Calculated properties

Al₂Fe₃Ga (P4/mmm) by DFT (LDA) → elastic Debye temperature 586.7 K
Na₂NbO₄Tl (I4̄2m) by DFT (LDA) → lowest optical phonon at the zone centre (negative if imaginary) 48.40 cm⁻¹
ordered Sn₀.₅Si₃.₅C (Cm), (001)-plane biaxial strain: -0.8% by MACE-MPA-0 (machine-learned potential) → energy relative to the unstrained cell 0.920 meV/atom, mean in-plane stress, positive in tension -1.068 GPa
Ba₂Br₆InK (R3) by DFT-r2SCAN → formation energy -2.1 eV per atom
Cs₂O₈S₂Sr (R3̄m) by MS0 → volume 17 Å³ per atom
Au₃BiSe₄ (C2/m) by PET-OMAD-S (machine-learned potential) → formation energy -0.1 eV per atom
Cu₈Fe₂Pt (C2/m) by PET-OMat-S (machine-learned potential) (remark: without LO-TO splitting) → highest zone-center phonon frequency 245 cm⁻¹
MoNb (Pm3̄m), under uniaxial strain of -2% in the [110] direction by DFT-PBEsol → volume 16 Å³ per atom
AlMo (C2/m) by DFT-PBEsol → bulk modulus 181 GPa
Zr5Cu2Zn (I4/mmm) by PET-OMat-S (machine-learned potential) (remark: without LO-TO splitting) → highest zone-center phonon frequency 206 cm⁻¹
La2Ni3MnSi4 (P-4m2) by DFT (LDA) → net magnetic moment 0.2 μB per atom
CoMg₂Zn₃ (R3̄m), strained +3.6% in shear between [112̄0] and [11̄00] by r2SCAN+rVV10 → density of states within about 0.2 eV of the Fermi level 0.478 states/eV per atom, energy relative to the unstrained cell 3.575 meV/atom, shear stress 2.122 GPa
Ag₃Ba₂LiSn₄ (P4̄m2) by PET-OMat-S (machine-learned potential) → elastic constant C44 18.80 GPa, Poisson's ratio (Hill average) 0.326, longitudinal speed of sound in a polycrystal 3.186 km/s, transverse speed of sound in a polycrystal 1.620 km/s, elastic Debye temperature 178.8 K
BiO₂SeY (Cmcm), (100)-plane biaxial strain: +2.4% by DFT-PBEsol → volume 18 Å³ per atom
BGaP₂ (P3m1) by DFT (LDA) → volume 15 Å³ per atom
CsF₆LiZr (P312), (0001)-plane biaxial strain: -1.5% by DFT-HSE06 → lattice constant a 5.422 Å, lattice constant c 6.593 Å, density 3.413 g/cm³, mean distance to the nearest neighbour 2.127 Å, shortest distance from Li to its first shell of neighbours 2.048 Å, longest distance from Li to its first shell of neighbours 2.048 Å